DFT results

Task: estimate the r²SCAN result for hydrogen at an interstitial site in Ti8Zn7LiN16 [P1, No. 1].
Answer: binding energy (BE) of one additional H atom 1.65 eV, relaxation volume of one H interstitial 4.5 Å3 and Δμ_tot of the cell upon incorporation of a single H atom -0.64 μB